Calculated properties

formula, symmetry, case, method, remark, harmonic mean of the directional hole effective masses [m0]
CdPbS2, "R3m, no. 160", -, revPBE, -, 1.016
LaScTa2O8, Cm, -, PBEsol, doubtful, 4.164
tetragonal perovskite barium titanium oxide, -, "+1% uniaxial strain along [100], other dimensions held", r2SCAN, doubtful, 1.235
CaMoO6Sr2, "Fm-3m, no. 225", at 4.5 GPa, PBEsol, doubtful, 1.538
CdO7Si2Sn, "C2, no. 5", -, PBEsol, -, 1.998
HfZr3Se8, I-42m, -, PBE, -, 0.324
Al2GaN3, "P3m1, no. 156", +3% uniaxial strain along [0001], LDA, doubtful, 0.564
Cu2InO4Sc, "P-3m1, no. 164", "+2% uniaxial strain along [1-100], other dimensions held", GLLB-SC, doubtful, 3.596
ordered In0.8Ga0.2P, "Imm2, no. 44", -, LAK, -, 0.264
InO6Sr2V, "Fm-3m, no. 225", -, PBE, doubtful, 1.209
ordered In0.75Ga0.25Se0.5S0.5, "P3m1, no. 156", "-3.6% biaxial strain in the (0001) plane, other dimensions held", LDA, -, 0.363
KScTi2O6, Pmm2, -, LAK, -, 2.212